First-principles data

When GeO8Si2Ti in Pm, #6 is calculated with rigid-ion Morse (force field), the softest optical mode frequency at q = 0 (negative if unstable) is 112.0 1/cm.
We ran PET-OMat-S (machine-learned potential) on CuPt2Ta in P4/mmm, #123 and found that its softest optical mode frequency at q = 0 (negative if unstable) is 85.56 1/cm.
When carbon dioxide (CO2) in Pbcn, #60 (-2.25% biaxial strain in the (100) plane) is calculated with PET-MAD-S 1.6+D3(BJ) (machine-learned potential), the softest optical mode frequency at q = 0 (negative if unstable) is -29.75 1/cm.
When Sr2AgSn in P21/m is calculated with PBEsol, the softest optical mode frequency at q = 0 (negative if unstable) is 51.71 1/cm.
We ran SevenNet-0+D3(BJ) (machine-learned potential) on C6H6In2F2O4 in P-1, #2 and found that its softest optical mode frequency at q = 0 (negative if unstable) is 57.45 1/cm.
When CoHf4Se8 in C2/m, #12 is calculated with PET-OMat-S (machine-learned potential), the softest optical mode frequency at q = 0 (negative if unstable) is 67.41 1/cm.
We ran PBEsol on AlHf2V in P4/mmm, #123 and found that its softest optical mode frequency at q = 0 (negative if unstable) is 103.6 1/cm, its reflectivity R(λ = 589 nm) is 51.83 %, its n at 589 nm is 4.536, its extinction coefficient at 589 nm is 2.649, its n at 193 nm is 1.296 and its extinction coefficient at 193 nm is 2.089.
We ran PET-OMAD-S+D3(BJ) (machine-learned potential) on Ba2O6PbW in C2/m, #12 and found that its softest optical mode frequency at q = 0 (negative if unstable) is 75.98 1/cm.
We ran PBEsol on B2Ir3U in P6/mmm, #191 (+1.5% uniaxial strain along [0001], other dimensions held) and found that its softest optical mode frequency at q = 0 (negative if unstable) is 71.84 1/cm.
We ran LDA on FeH6Pb2 in Fm-3m, #225 and found that its softest optical mode frequency at q = 0 (negative if unstable) is 65.68 1/cm, its onset of the high-absorption region (α ≥ 10/μm) is 2.153 eV, its reflectivity R(λ = 589 nm) is 35.34 %, its n at 589 nm is 3.877, its extinction coefficient at 589 nm is 0.445 and its n at 193 nm is 1.209.
We ran MACE-MPA-0 (machine-learned potential) on InLaS2 in R-3m, #166 and found that its softest optical mode frequency at q = 0 (negative if unstable) is -41.61 1/cm.
We ran SevenNet-l3i5 (machine-learned potential) on Hf2MnS4 in C2/m, #12 and found that its softest optical mode frequency at q = 0 (negative if unstable) is 73.10 1/cm.
We ran MACE-MPA-0 (machine-learned potential) on Si5Sn in Cmmm (remark: doubtful: it relaxed to a cell whose proportions differ from the given one's by over 8%) and found that its softest optical mode frequency at q = 0 (negative if unstable) is -94.41 1/cm.
When Ni2CuGa in P4/mmm is calculated with WC, the softest optical mode frequency at q = 0 (negative if unstable) is 175.8 1/cm.
When LaFe2AlO6 in P4/mmm is calculated with SevenNet-l3i5 (machine-learned potential), the softest optical mode frequency at q = 0 (negative if unstable) is -312.3 1/cm.
When AlCaCu2 in R-3m, #166 is calculated with HSE12s, the softest optical mode frequency at q = 0 (negative if unstable) is 113.2 1/cm.
We ran SevenNet-l3i5+D3(BJ) (machine-learned potential) on MgCdBe2S4 in P3m1 and found that its softest optical mode frequency at q = 0 (negative if unstable) is 29.79 1/cm.
When ZrMo5 in Cmmm is calculated with PBEsol, the softest optical mode frequency at q = 0 (negative if unstable) is 176.5 1/cm.
When Au2NbPd9 in I4/mmm, #139 is calculated with MACE-MPA-0 (machine-learned potential), the softest optical mode frequency at q = 0 (negative if unstable) is 62.08 1/cm.
When Cd3Pb3S2Se4 in P-3m1, #164 is calculated with PBEsol, the softest optical mode frequency at q = 0 (negative if unstable) is 32.53 1/cm.
When C3Cr2Ta2 in C2/m, #12 is calculated with PBEsol, the softest optical mode frequency at q = 0 (negative if unstable) is 134.0 1/cm.
We ran rVV10 on oxammite (C2H10N2O5) (at 2 GPa) and found that its softest optical mode frequency at q = 0 (negative if unstable) is 68.46 1/cm.
When Mg6Se5S in P-62m is calculated with MACE-MPA-0 (machine-learned potential), the softest optical mode frequency at q = 0 (negative if unstable) is 111.1 1/cm.
We ran PET-OMat-S (machine-learned potential) on Ni6PtPd in Fm-3m and found that its softest optical mode frequency at q = 0 (negative if unstable) is 89.62 1/cm.
We ran MACE-MPA-0+D3(BJ) (machine-learned potential) on Cd2HgMgTe4 in R3m, #160 and found that its softest optical mode frequency at q = 0 (negative if unstable) is 19.14 1/cm.
We ran MACE-MPA-0 (machine-learned potential) on VFeGaC in P-3m1 and found that its softest optical mode frequency at q = 0 (negative if unstable) is 69.28 1/cm.
We ran PBEsol on Al4As3In2P3 in P3m1, #156 and found that its softest optical mode frequency at q = 0 (negative if unstable) is 35.28 1/cm.
We ran SevenNet-0 (machine-learned potential) on Pb2NbO4 in I4/mmm and found that its softest optical mode frequency at q = 0 (negative if unstable) is -96.17 1/cm.
We ran rVV10 on Mo2S3Te5Ti2 in P3m1, #156 and found that its softest optical mode frequency at q = 0 (negative if unstable) is 13.01 1/cm.
We ran PET-OMat-S (machine-learned potential) on BiFeO6SnSr in R3, #146 (remark: not the ground state) and found that its softest optical mode frequency at q = 0 (negative if unstable) is 97.00 1/cm.
We ran r2SCAN on BaCaTi2O6 in Pmm2 (on the lattice of BaSrTi2O6) and found that its softest optical mode frequency at q = 0 (negative if unstable) is -62.06 1/cm.
We ran LDA on FePt6Cu in P4/mmm and found that its softest optical mode frequency at q = 0 (negative if unstable) is 83.72 1/cm.